formula; symmetry; system; measured; functional; remark; theoretical bandgap energy [eV]
BaO₆PbZr₂; Amm2; pressure: 6 GPa; -; DFT-PBE; -; 3.5
RuO4; C2/c; at 4 GPa; -; DFT (LDA); -; 2.1
pyrochlore Y2Ge2O7; Fd-3m; -; -; HSE06@PBE; doubtful: the k-points may have missed a band edge, or a crossing of bands; 5.1
MnO; R-3m; -; MnO (Fm-3m): band gap = 3.7 eV; DFT-PBEsol; doubtful; 0.9
C₅Hf₈; R3̄m; (0001) in-plane biaxial strain of +2%, no out-of-plane cell relaxation; -; DFT-r2SCAN; -; 0.0
MgO₂Zn; R3̄m; -; Mg0.5Zn0.5O (alloy): band gap = 4.5 eV (film, metastable solid solution); WC; -; 2.4
MgSSeZn; P3m1; (0001) biaxial strain, ε = +1%; -; revPBE; -; 1.8
Mo₂NbReS₈; Imm2; -; -; DFT (LDA); -; 0.6